PET-MAD-S 1.6 (machine-learned potential) predicts that NbWMoSi$_{6}$ (Fmm2) (+1.6% biaxial strain in the (001) plane) has a volume of 14.0 Å³/atom.
PBE predicts that In$_{2}$GaSb$_{3}$ (I$\bar{4}$m2) (remark: doubtful) has a shear modulus (Hill average) of 20.44 GPa, a Young's modulus (Hill average) of 52.19 GPa, an elastic constant C11 of 68.05 GPa, an elastic constant C12 of 19.29 GPa, an elastic constant C13 of 29.00 GPa and an elastic constant C33 of 59.75 GPa.
PBEsol+D3(BJ)-ATM predicts that rock-salt MgS (Fm-3m) (at 10 GPa) has a static permittivity of 10.7. As measured, MgS (rock salt, Fm-3m) at ambient pressure has a static permittivity of 11.
LDA predicts that rhombohedral BaTiO3 (R3m) has an energy of formation of -3.52 eV/atom. Measurements on BaTiO3 (P4mm) find a formation enthalpy of -1659.8 kJ/mol (298 K).